At the r²SCAN+SOC level, the Sr-Ag-Sn compound SrAg<sub>6</sub>Sn<sub>2</sub> (P4/mmm) shows a density of states within about 0.4 eV of the Fermi level of 0.283 states/eV per atom.

At the PBEsol level, neutral v<sub>Mn</sub> in vanadium manganese gallium carbide VMnGaC (P-3m1) (32-atom cell, from the pure elements) shows a formation energy of 2.12 eV.

At the TM level, the (110) surface of MgRh3In2 (P4/mmm) (9.0 Å film) shows a density of states within about 0.2 eV of the Fermi level of 0.598 states/eV per atom.

According to PBEsol, the (101) surface plane of V-Mn-Fe compound V<sub>3</sub>Mn<sub>2</sub>Fe (P4/mmm) (10.8 Å film) has a work function of 3.94 eV.

At the LAK level, the lead cadmium tin selenide Pb<sub>2</sub>Cd<sub>2</sub>SnSe<sub>5</sub> (R-3m) (remark: doubtful: it includes the strain energy of another functional's geometry) shows a formation energy of -0.58 eV per atom.

At the HSE06 level, the (100) surface plane of uranium iridium germanide UIr<sub>2</sub>Ge<sub>2</sub> (P4/nmm) (6.2 Å film) (remark: not the ground state) shows a density of states within about 0.2 eV of the Fermi level of 0.301 states/eV per atom and a spin polarisation near the Fermi level of -1.24 %.

According to HSEsol, the (10-11) surface plane of magnesium lead fluoride Mg<sub>2</sub>PbF<sub>6</sub> (P-31m) (10.3 Å film) has an ionization potential of 8.46 eV.

According to HSE06, neutral H<sub>i</sub> in nickel indium antimonide Ni<sub>6</sub>InSb (P-6m2) (24-atom cell, from the pure elements) (remark: doubtful: it includes the strain energy of another functional's geometry) has a formation energy of -0.54 eV.

At the LDA level, a neutral Pt-on-Au antisite in Ca2PtAu (Amm2) (24-atom cell) shows a density of states within about 0.4 eV of the Fermi level of 0.359 states/eV per atom.

At the r²SCAN+D4 level, the (001) surface of Ca2LaSbO6 (P21/c) (4.1 Å film) shows a surface energy of 1.64 J/m².

At the PBEsol level, LuAuIn (P-62m) shows a computed band gap of 0.00 eV.

At the PBEsol level, Nb<sub>3</sub>TiC<sub>2</sub>Sn<sub>2</sub> (P3m1) shows a density of states within about 0.4 eV of the Fermi level of 0.529 states/eV per atom.

At the r²SCAN+SOC level, the La-Pd-Ga compound LaPd<sub>2</sub>Ga (R-3m) shows a density of states within about 0.2 eV of the Fermi level of 0.518 states/eV per atom and a mean Fermi velocity of 5.394 10⁵ m/s.

At the r²SCAN level, a neutral Bi-on-Te antisite in La3Bi2Te (P-3m1) (24-atom cell, from the pure elements) shows a formation energy of 1.01 eV.

At the PBEsol level, neutral Cu<sub>i</sub> in yttrium scandium nitride Y<sub>3</sub>Sc<sub>5</sub>N<sub>8</sub> (C2/m) (32-atom cell, from the pure elements) shows a formation energy of 4.30 eV.

According to PBEsol, the La-Zn-Ga compound LaZn<sub>5</sub>Ga<sub>2</sub> (Immm) has a density of states within about 0.2 eV of the Fermi level of 0.297 states/eV per atom.

According to r²SCAN+D3(BJ), Bi<sub>Sc</sub> in ScHCl (R-3m) (1 in 8) has a density of states within about 0.4 eV of the Fermi level of 0.162 states/eV per atom.

At the LDA level, a neutral Se interstitial in Pb7S5SeTe (Imm2) (28-atom cell, from the pure elements) (remark: doubtful: it includes the strain energy of another functional's geometry) shows a formation energy of 0.72 eV.

According to PBEsol, the sodium lead iridium hydride NaPbIrH<sub>6</sub> (F-43m) has a lowest optical phonon at the zone centre (negative if imaginary) of 66.50 cm⁻¹.

At the HSE06 level, a neutral Nb-on-Cu antisite in Nb2MoCu (P4/mmm) (32-atom cell, from the pure elements) (remark: doubtful: it includes the strain energy of another functional's geometry) shows a formation energy of 0.21 eV.

According to DD-RSH-CAM, Ru<sub>Cu</sub> in chalcopyrite CuAlSe<sub>2</sub> (1 in 8) has a computed widest gap near the Fermi level of 2.385 eV, a computed gap between filled and empty levels of 2.385 eV, a net spin moment of the cell of 3 μB and a largest spin moment on one atom of 2.229 μB. Experimentally, undoped CuAlSe2 (chalcopyrite, I-42d) has a band gap of 2.7 eV (298 K).

According to TM, the zirconium titanium tantalum nitride Zr<sub>3</sub>Ti<sub>3</sub>Ta<sub>2</sub>N<sub>2</sub> (Fmmm) has a density of states within about 0.4 eV of the Fermi level of 0.784 states/eV per atom.

According to r²SCAN, the (010) surface plane of manganese iron boride MnFeB<sub>2</sub> (Amm2) (8.7 Å film) has a work function of 4.27 eV.

At the r²SCAN level, the (0001) surface of V2WMo2 (R-3m) (4.4 Å film) shows a computed band gap of 0.00 eV.

At the optPBE-vdW level, Rh5Pd (P4/mmm) shows a density of states within about 0.2 eV of the Fermi level of 1.528 states/eV per atom.

At the r²SCAN+SOC level, P<sub>S</sub> (site 2 of 3) in a sheet of Sn<sub>2</sub>S<sub>3</sub>Te (1 in 18) (remark: doubtful: it includes the strain energy of another functional's geometry) shows a substitution energy of 1.77 eV.

At the SevenNet-0 (machine-learned potential) level, the V-Fe compound V<sub>3</sub>Fe<sub>2</sub> (P4/mmm) shows a volume of 12.2 Å³ per atom.

At the PBEsol level, neutral V<sub>Sr</sub> (12-fold site) in strontium phosphide Sr<sub>3</sub>P<sub>2</sub> (P-3m1) (30-atom cell, P-rich) shows a formation energy of 0.94 eV.

According to PBEsol, the (10-10) surface plane of titanium platinum telluride Ti<sub>6</sub>PtTe<sub>2</sub> (P-62m) (12.5 Å film) has a surface energy of 1.46 J/m².

At the PET-OMat-S (machine-learned potential) level, Sb<sub>3</sub>AsP<sub>12</sub> (R3m) (remark: doubtful: it includes the strain energy of another functional's geometry) shows an energy of mixing from AsP3 and SbP3 in the R3m structure of 3.717 meV/atom.

According to WC, the Ta-Cd-Rh compound Ta<sub>8</sub>CdRh<sub>23</sub> (P4/mmm) has a density of states within about 0.4 eV of the Fermi level of 0.622 states/eV per atom.

At the PBEsol level, the silver copper indium selenide Ag<sub>2</sub>CuInSe<sub>4</sub> (I-42m) shows a lowest optical phonon at the zone centre (negative if imaginary) of 45.79 cm⁻¹.